First-principles data

Within r2SCAN on HSE06 geometries, Al on Si's site next to B on C's site in 3C-SiC in F-43m (3C polytype, charge -1, spin 1/2, about C3v symmetry, nucleus: Si with 4 C at 1.86 to 1.90 Å, 4.89 Å from the atom with the most spin, mean of 3 alike) (remark: the isotropic part lacks core polarization) is found to have an isotropic ²⁹Si hyperfine coupling a of -6.79 MHz and an axial ²⁹Si hyperfine coupling b (A∥ = a + 2b) of -1.41 MHz.
Within r2SCAN on HSE06 geometries, the titanium-boron pair (Ti_Hf–B_Si) in hafnium silicate in I41/amd, #141 (charge 0, spin 1/2, about Cs symmetry, nucleus: Si with 4 O at 1.62 to 1.64 Å, 3.14 Å from the atom with the most spin) (remark: a lower, rearranged state exists; the isotropic part lacks core polarization) is found to have an isotropic ²⁹Si hyperfine coupling a of 2.22 MHz and an axial ²⁹Si hyperfine coupling b (A∥ = a + 2b) of -0.38 MHz.
The sulfur-germanium pair (S_Si–Ge_Si) in silicon (charge +1, spin 1/2, about C3v symmetry, nucleus: Si with 4 Si at 2.35 to 2.36 Å, 3.65 Å from the atom with the most spin, mean of 3 alike) was studied in DFT-HSE06 (remark: the isotropic part lacks core polarization), where its isotropic ²⁹Si hyperfine coupling a equals -25.9 MHz and its axial ²⁹Si hyperfine coupling b (A∥ = a + 2b) equals -1.76 MHz.
Within r2SCAN on HSE06 geometries, Mg on Si's site next to interstitial K in alpha-quartz SiO2 in P3221 (charge 0, spin 1/2, about C1 symmetry, nucleus: Si with 4 O at 1.60 to 1.63 Å, 1.63 Å from the atom with the most spin) (remark: HSE06, which gave the structure, may spread the hole too far; the isotropic part lacks core polarization) is found to have an isotropic ²⁹Si hyperfine coupling a of 25.6 MHz and an axial ²⁹Si hyperfine coupling b (A∥ = a + 2b) of -0.82 MHz.
Within PBEsol on HSE06 geometries, the vacancy-nitrogen pair (Va_O–N_O) in zircon (ZrSiO4) (charge 0, spin 1/2, about Cs symmetry, nucleus: Si with 2 O at 1.63 Å and 1 N at 1.64 Å, with the most spin) (remark: this charge is never the stable one; the isotropic part lacks core polarization) is found to have an isotropic ²⁹Si hyperfine coupling a of -246 MHz and an axial ²⁹Si hyperfine coupling b (A∥ = a + 2b) of -31.9 MHz.
Within PBEsol on HSE06 geometries, the titanium-carbon pair (Ti_Si–C_Si) in beta-silicon nitride in P63/m, #176 (charge -3, spin 1/2, about C1 symmetry, nucleus: Si with 4 N at 1.65 to 1.75 Å, 3.08 Å from the atom with the most spin) (remark: the isotropic part lacks core polarization) is found to have an isotropic ²⁹Si hyperfine coupling a of -31.8 MHz and an axial ²⁹Si hyperfine coupling b (A∥ = a + 2b) of -1.37 MHz.
Within PBEsol on HSE06 geometries, zinc at an interstitial site (Zn_i) in zinc-blende SiGe in F-43m, #216 (an ordered alloy, charge +1, spin 1/2, about Td symmetry, nucleus: Si with 4 Ge at 2.40 Å, 4.63 Å from the atom with the most spin, mean of 12 alike) (remark: another electronic state than HSE06's; not a gapped ground state in this method; the isotropic part lacks core polarization) is found to have an isotropic ²⁹Si hyperfine coupling a of 0.09 MHz and an axial ²⁹Si hyperfine coupling b (A∥ = a + 2b) of 0.03 MHz.